Computed values

amorphous Si3N4 with 4.3 NH2 and 4.3 NH per 100 Å² of surface, reaction N-H* + Ru(acac)3 → N-Ru(acac)2* + Hacac (Ru(acac)3 = tris(acetylacetonato)ruthenium), cell footprint 2.33 nm², gas pressure set to 10 Pa by transition-state theory on optB88-vdW//r²SCAN+rVV10 (remark: r2SCAN+rVV10 missed its lab check on sticking probabilities; its edge-sharing tetrahedra may be unusually reactive; one patch of a glass that a learned potential made; the slab has a lower form) → Arrhenius activation energy referenced to the adsorbed state at 250 °C 1.49 eV, common logarithm of the forward reaction rate coefficient (per second, from the adsorbed state) at 250 °C -1.7, log10(k_−1/s⁻¹) for the reverse step at 250 °C 7.9, log10 of the reactive sticking coefficient at 250 °C -10.0
bare W(110), reaction C4H10O3P* + H2 → BuPO3H2 + H* at a full inhibitor layer of butylphosphonic acid (bound by BuPO3H2 → PC4H10O3* + ½ H2; 5.4 per nm²), 1.48 nm² cell, gas at 10 Pa by transition-state theory on optB88-vdW//r²SCAN+rVV10 (remark: r2SCAN+rVV10 missed its lab check on layers' densities and losses) → Arrhenius activation energy referenced to the adsorbed state at 250 °C 1.38 eV, common logarithm of the forward reaction rate coefficient (per second, from the adsorbed state) at 250 °C -0.3, log10(k_−1/s⁻¹) for the reverse step at 250 °C 9.6, Arrhenius activation energy for product desorption into the gas phase at 250 °C 1.80 eV, log10 of the desorption rate constant of the gaseous product in s⁻¹ at 250 °C 4.9, log10 of the reactive sticking coefficient at 250 °C -22.3
methylated amorphous SiO2 (a model of SiOCH), with 2.8 Si-CH3 and 1.4 OH per nm², reaction O-H* + HfCl4 → O-HfCl3* + HCl at a full inhibitor layer of bis(dimethylamino)dimethylsilane (bound by SiMe2(NMe2)2 + H* → SiC4H12N* + C2H7N; 0.7 per nm²), 1.45 nm² cell, gas at 10 Pa by transition-state theory on r²SCAN+rVV10 (remark: not checked against measurements; one patch of a glass that a learned potential made; the slab may have a lower form; with estimated vibrations) → Arrhenius activation energy referenced to the adsorbed state at 250 °C 0.55 eV, log10 of the frequency factor for reaction of the adsorbed molecule in s⁻¹ at 250 °C 12.6, common logarithm of the forward reaction rate coefficient (per second, from the adsorbed state) at 250 °C 7.3, log10(k_−1/s⁻¹) for the reverse step at 250 °C 9.6, Arrhenius activation energy for product desorption into the gas phase at 250 °C 0.27 eV, log10 of the pre-exponential factor for product desorption in s⁻¹ at 250 °C 14.0